the transition state for diffusion of H into the ferromagnetic Ni(111) surface, the most weakly bound atom of an adsorbed layer of 14.7 H atoms/nm² (7 per cell), with the others left on the surface, between its most stable site up to 2.15 Å deep and that 2.15 to 4.3 Å deep | rev-vdW-DF2 | maximum displacement d_max of any host atom in response to all H in the supercell 0.13 Å | total host strain energy E_strain from all H atoms in the cell 0.33 eV